[GGA-PBEsol] ordered Sn0.5Si0.5S2 [No. 216] (remark: doubtful: it includes the strain energy of another functional's geometry): ΔH_f = 0.18 eV atom⁻¹
[WC] ordered Mg0.5Cd0.5S [No. 160]: ΔH_f = -1.04 eV atom⁻¹
[GGA-PBE] VMoSi4 [Cmmm]: ΔH_f = -0.45 eV atom⁻¹
[GGA-PBE] ordered Sc0.5In0.5N [No. 129]: ΔH_f = -0.75 eV atom⁻¹
[GGA-PBE] MoN2Zr [No. 123]: ΔH_f = -0.89 eV atom⁻¹
[GGA-PBE] TiCoGe [P-62m] (remark: doubtful: it includes the strain energy of another functional's geometry): ΔH_f = -0.58 eV atom⁻¹
[DFT-LDA] CdPbTe2 [No. 166]: ΔH_f = -0.30 eV atom⁻¹
[GGA-PBEsol] ErH2K [No. 164]: ΔH_f = -0.23 eV atom⁻¹
[SevenNet-0 (machine-learned potential)] Hg4Pt [No. 229]: ΔH_f = -0.11 eV atom⁻¹ [lab value: formation enthalpy = -9.1 kcal/mol, or -0.0789 eV/atom]
[GGA-PBEsol] AsCNb2 MAX phase [No. 194]: ΔH_f = -0.74 eV atom⁻¹
[GGA-PBEsol] ordered Zr0.5Hf0.5O2 [No. 30]: ΔH_f = -3.56 eV atom⁻¹
[PBE+U] CoGd3Ni [No. 12]: ΔH_f = -0.22 eV atom⁻¹